Calculated properties

| Crystal | Case | Method | Remark | ¹¹⁵In C_Q [MHz] |
|---|---|---|---|---|
| amorphous InGaZnO4 of low density (4.75 g/cm³) | In atom (bonded to 5 O at 2.13 to 2.16 Å), defect-free, quenched sample 5 | HSE06 on r²SCAN geometries | such values missed their lab check, which had only other elements; a learned potential made the glass | 229 |